Computed values

Fe3Rh4In [P4/mmm] by r²SCAN => μ_0M_s 1.37 T, abs(P(EF)) 66 %, energy by which FM order is favored over the best competing order 46 meV per magnetic atom
monoclinic CoGeS4 [P2/m] by r2SCAN+rVV10 => μ_0M_s 0.00 T, abs(P(EF)) 0.00 %
monoclinic Fe5N [P2/m] by r²SCAN => μ_0M_s 2.37 T, abs(P(EF)) 65 %, energy by which FM order is favored over the best competing order 35 meV per magnetic atom
monoclinic Gd2Ni2O5 [P2_1/m] by r2SCAN+U => μ_0M_s 0.00 T, energy by which FM order is favored over the best competing order -24 meV per magnetic atom
cubic Ac2NiMnO6 [Fm-3m] by r2SCAN+U => μ_0M_s 0.48 T, energy by which FM order is favored over the best competing order 48 meV per magnetic atom
triclinic YNiNbO5 [P-1] by r2SCAN+U => μ_0M_s 0.00 T, energy by which FM order is favored over the best competing order -50 meV per magnetic atom
monoclinic iron(II,III) oxide [C2/m] by r2SCAN+U => μ_0M_s 0.00 T, energy by which FM order is favored over the best competing order -175 meV per magnetic atom; vs observed: Fe3O4 (inverse spinel, Fd-3m): saturation magnetisation 0.603 T (saturation)
monoclinic BaCo2RuO5 [Cm] by r2SCAN+U (remark: the magnetic order is undecided) => μ_0M_s 0.13 T, abs(P(EF)) 100 %
ZnNi2GeO5 [Imma] by r2SCAN+U => μ_0M_s 0.00 T, energy by which FM order is favored over the best competing order -50 meV per magnetic atom
monoclinic GdGaO2 [P2_1] by r²SCAN (remark: the magnetic order is undecided) => μ_0M_s 0.00 T, abs(P(EF)) 0.00 %
Co2IrO4 [Pnnm] by r2SCAN+U => μ_0M_s 0.00 T, energy by which FM order is favored over the best competing order -26 meV per magnetic atom
Gd3CuO6 [P-1] by r2SCAN+U => μ_0M_s 0.00 T, energy by which FM order is favored over the best competing order -3 meV per magnetic atom
NbPdZn2 [P4/mmm] by r²SCAN (remark: the magnetic order is undecided) => μ_0M_s 0.00 T, abs(P(EF)) 0.00 %
Hf3Pd4Ge [Im-3m] by r2SCAN-L => μ_0M_s 0.00 T, abs(P(EF)) 0.00 %
rhombohedral Ni3SiO5 [R-3m] by r2SCAN+U (remark: the magnetic order is undecided) => μ_0M_s 0.21 T, energy by which FM order is favored over the best competing order -51 meV per magnetic atom